Computed values

crystal	space group	case	method	remark	result
Ni₅Ir	C2/m	(110)-oriented surface, t_film = 12.8 Å	r²SCAN	doubtful	WF 4.76 eV
Al₆Cu₂RuW	Amm2	(010)-oriented surface, t_film = 4.3 Å	HSE	doubtful: it includes the strain energy of another functional's geometry	surface energy 1.42 J/m²
PtLa₆Se₅	C2/m	-	GGA-PBEsol	-	formation energy -1.86 eV/atom
Y₅S₆	C2/m	(010)-oriented surface, t_film = 17.3 Å	MACE-MPA-0 (machine-learned potential)	-	surface energy 1.24 J/m²
NbInO₄	P2/c	indium-site bismuth, 1-in-4 replacement	GGA-PBEsol	-	energy of substitution 1.09 eV
KMgH₉C₂O₁₀	P1̄	neutral interstitial hydrogen, 46-atom simulation cell, with respect to the elemental phases	HSE	doubtful: it includes the strain energy of another functional's geometry	E_f 2.69 eV
AlY	Pm3̄m	(110)-oriented surface, t_film = 12.6 Å	vdW-DF3-opt1	-	density of states within about 0.2 eV of the Fermi energy 0.556 states/eV per atom
PdRh₂La₂	-	film, in (100) orientation,, roughly 9 angstroms thick, using the ordered phase's crystallographic axes	vdW-DF-cx	-	density of states within about 0.2 eV of the Fermi energy 0.660 states/eV per atom